DFT results

Crystal  System  Functional  Remark  Energy of the transition state relative to the neutral dangling bond alone, H2 in the gas and an electron at the conduction edge of Si [eV]  Energy of the final state relative to the neutral dangling bond alone, H2 in the gas and an electron at the conduction edge of Si [eV]
Si dangling-bond defect of the Si_2O≡Si type near the interface of HfSiO$_{4}$ on Si(001)  0.7 Å into the Si from interface 1, the upper (001) face of Si against HfSiO4, total charge -1, reaction: Si-H + H in a bond of the channel → bare Si + H2  r2SCAN  one path at one site in one model; the bonds that change differ from those named; the H2 is bound to the site; the same calculation in HSE06 missed its lab check  0.49  0.35